- perovskite MnCaO3 [No. 62]: DFT (r2SCAN) magnetic moment per atom 0.00 Bohr magnetons per atom
- Cr4GaSe8 [No. 216]: DFT (r2SCAN) magnetic moment per atom 0.85 Bohr magnetons per atom
- HgNa2Se2 [No. 139]: r²SCAN+rVV10 magnetic moment per atom 0.00 Bohr magnetons per atom
- PrAsO3 [P21/m]: r²SCAN+rVV10 (remark: 4f moments left out) magnetic moment per atom 0.00 Bohr magnetons per atom
- In2Mg3Sc3 [No. 123]: DFT (r2SCAN) (remark: the magnetic order is undecided) magnetic moment per atom 0.10 Bohr magnetons per atom
- Sn8Cd4Be3TiP16 [No. 82]: DFT (r2SCAN) magnetic moment per atom 0.00 Bohr magnetons per atom
- Ag2VO6P [No. 12]: DFT (r2SCAN) magnetic moment per atom 0.00 Bohr magnetons per atom
- CuIn24As7Te24 [P1]: r²SCAN+rVV10 magnetic moment per atom 0.00 Bohr magnetons per atom
- CeAl4 [I4/mmm]: DFT (r2SCAN) (remark: the magnetic order is undecided) magnetic moment per atom 0.20 Bohr magnetons per atom
- Rh3Np [No. 221]: DFT (r2SCAN) magnetic moment per atom 0.00 Bohr magnetons per atom
- InBa3Li3 [No. 63]: DFT (r2SCAN) (remark: the magnetic order is undecided) magnetic moment per atom 0.07 Bohr magnetons per atom
- Pt3Mg [No. 221]: DFT (PBEsol) magnetic moment per atom 0.00 Bohr magnetons per atom